Calculations on an O atom (bonded to 1 Ga and 2 Zn; to 2 Ga and 2 Zn without the defect; 1.70 Å from the defect) at an O vacancy holding one H (charge +1; as H on metal; the missing O was bonded to 1 Ga and 2 Zn; nearest metals Ga at 1.9 Å, Zn at 2.1 Å, Zn at 2.2 Å, Zn at 3.0 Å and Ga at 3.0 Å) in low-density non-crystalline InGaZnO₄ (mass density 5.24 g/cm³) with HSE06 on r²SCAN geometries (remark: such values missed their lab check; a learned potential made the glass; includes a lasting rearrangement of the glass; the sign means little, as η is near 1) yield a ¹⁷O quadrupolar coupling constant C_Q of 4.44 MHz.